First-principles data

Q: What does r2SCAN with spin–orbit coupling give for hole carriers in P4ON6 [Pnnm]?
A: The Seebeck coefficient at 600 K and a carrier concentration of 1e+18 cm⁻³ is 825 uV/K, the Seebeck coefficient at 600 K and a carrier concentration of 1e+19 cm⁻³ is 627 uV/K, the Seebeck coefficient at 600 K and a carrier concentration of 1e+20 cm⁻³ is 428 uV/K and the Seebeck coefficient at 600 K and a carrier concentration of 1e+21 cm⁻³ is 232 uV/K.

Task: estimate the r2SCAN+U+rVV10 and HSE06 result for vanadium(III) oxybromide [Pmmn].
Answer: ν of the strongest IR band 466 1/cm, absolute infrared intensity of the most intense band 1269 km/mol, ΣI_IR 2031 km/mol and max. polar LO freq. 713 1/cm

Q: What does r2SCAN+rVV10 give for ordered Mg0.25Zn0.75Te [I-42m] (for T = 300 K)?
A: The ω at 50% κ_ph accumulation (100 nm grains) is 43 1/cm and the ω at 90% κ_ph accumulation (100 nm grains) is 90 1/cm.

Q: What does r2SCAN with spin–orbit coupling give for electrons in Rb2PtI6 [Fm-3m] (remark: The undoped crystal's own electrons and holes change the coefficient by 10 μV/K or more up to 10¹⁹ per cm³ at 600 K and up to 10¹⁹ at 900 K, and the second set's often at heavier doping and lower temperature too. Those values hang on the gap, and on giving electrons and holes the same relaxation time. r2SCAN usually makes a gap too narrow. HSE06 gives these bands a gap of 0.91 eV)?
A: The largest ratio of power factor to scattering time at room temperature is 7.1 ×10¹⁰ W/(m K² s), the largest ratio of power factor to scattering time at 600 K is 19 ×10¹⁰ W/(m K² s) and the largest ratio of power factor to scattering time at 900 K is 29 ×10¹⁰ W/(m K² s).

Q: What does r2SCAN give for InCuF5 [C2/c]?
A: The centroid of the Cu-projected phonon DOS is 216 1/cm, the centroid of the In-projected phonon DOS is 182 1/cm and the centroid of the F-projected phonon DOS is 289 1/cm.

Q: What does r2SCAN give for Ba3GeO4 [Pmn21]?
A: The B is 37 GPa.

Task: estimate the r2SCAN result for AgZn2BO4 [I-42m].
Answer: E_form -1.63 eV per atom

Q: What does r2SCAN+U and HSE06 give for V2HfO6 [C2/m]?
A: The high-frequency dielectric constant ε_∞ is 4.09, the ionic part of the relative permittivity is 11.3, the optical index n is 2.02, the optical anisotropy Δn is 0.134, the R (below E_g) is 0.114 and the electronic polarizability is 14.8 Å³ per formula unit.